{"formula": "Sc3K3Se2STe3", "sg": "Cm", "xc": "r2SCAN", "shortest distance from Sc to its first shell of neighbours [Å]": 2.654, "longest distance from Sc to its first shell of neighbours [Å]": 2.960}
{"formula": "thortveitite (Sc2Si2O7)", "xc": "r2SCAN", "shortest distance from Sc to its first shell of neighbours [Å]": 2.093, "longest distance from Sc to its first shell of neighbours [Å]": 2.193}